DFT results

Compound  Space group  Functional  Result
orthorhombic Al4BaSe7  Pmn21, No. 31  r2SCAN+rVV10 shifted to the HSE06 gap  long-wavelength refractive index 2.35; high-frequency dielectric constant 5.53; refractive index at 589 nm 2.47; Δn (long-wavelength limit) 0.036; Δn at 589 nm 0.041; Abbe number 16
orthorhombic ScK3P2  Ibam, No. 72  r2SCAN+rVV10 shifted to the HSE06 gap  long-wavelength refractive index 2.30; high-frequency dielectric constant 5.30; refractive index at 589 nm 2.66; Δn (long-wavelength limit) 0.144; Δn at 589 nm 0.278; direct-transition absorption onset at α = 1 × 10⁴ cm⁻¹ 2.39 eV
tetragonal CdZnSe4C4N4  I-4, No. 82  r2SCAN shifted to the HSE06 gap  long-wavelength refractive index 1.94; high-frequency dielectric constant 3.78; refractive index at 589 nm 2.01; Δn (long-wavelength limit) 0.088; Δn at 589 nm 0.105; Abbe number 19
C14H10HgN6S2  C2/c  r2SCAN+rVV10 shifted to the HSE06 gap  long-wavelength refractive index 1.91; high-frequency dielectric constant 3.65; refractive index at 589 nm 2.00; Δn (long-wavelength limit) 0.185; Δn at 589 nm 0.244; Abbe number 12
orthorhombic Ag2Rb4SbAs  Amm2, No. 38  r2SCAN+rVV10 shifted to the HSE06 gap  long-wavelength refractive index 2.55; high-frequency dielectric constant 6.51; refractive index at 589 nm 3.15; Δn (long-wavelength limit) 0.389; Δn at 589 nm 0.682; direct-transition absorption onset at α = 1 × 10⁴ cm⁻¹ 2.30 eV
orthorhombic HgPrCsSe3  Cmcm, No. 63  r2SCAN+rVV10 shifted to the HSE06 gap  long-wavelength refractive index 2.44; high-frequency dielectric constant 5.95; refractive index at 589 nm 2.68; Δn (long-wavelength limit) 0.176; Δn at 589 nm 0.241; direct-transition absorption onset at α = 1 × 10⁴ cm⁻¹ 2.36 eV
rhombohedral LuK3Cl6  R-3, No. 148  r2SCAN+rVV10 shifted to the HSE06 gap  long-wavelength refractive index 1.61; high-frequency dielectric constant 2.58; refractive index at 589 nm 1.63; Δn (long-wavelength limit) 0.003; Δn at 589 nm 0.003; Abbe number 45
monoclinic Be2As2O7  C2/c, No. 15  r2SCAN shifted to the HSE06 gap  long-wavelength refractive index 1.71; high-frequency dielectric constant 2.91; refractive index at 589 nm 1.72; Δn (long-wavelength limit) 0.029; Δn at 589 nm 0.030; Abbe number 60